Calculated properties

[HSE06] Ba3TeSe2 [P-3m1]: calculated lowest direct bandgap = 2.74 eV, calculated band gap including spin-orbit coupling = 2.16 eV, calculated smallest same-k valence-to-conduction gap with SOC = 2.57 eV
[HSE06] Fe2H2Br7 [No. 1]: calculated lowest direct bandgap = 2.43 eV